DFT results

Neutral V_Ba in baryte (barium sulfate) (relative to the pure elements, supercell of 48 atoms) was studied in DFT-HSE06 (remark: doubtful: it includes the strain energy of another functional's geometry), where its formation enthalpy equals 13.08 eV.
The (001) surface plane of MoPd12 intermetallic (space group No. 204) (thickness t = 7.3 Å) was studied in DFT-PBEsol, where its surface energy per unit area equals 1.98 J m-2.
MoBr4 (space group C2/m) was studied in DFT-HSE06, where its calculated max. energy gap near E_F equals 1.024 eV, its calculated energy gap between occupied and unoccupied states equals 1.024 eV and its largest local spin magnetic moment μ_spin equals 0.898 μ_B.
Ni substituting for Co in NbIrCo4 (space group F-43m) (1 in 16) was studied in DFT-PBEsol, where its substitutional energy equals -0.08 eV.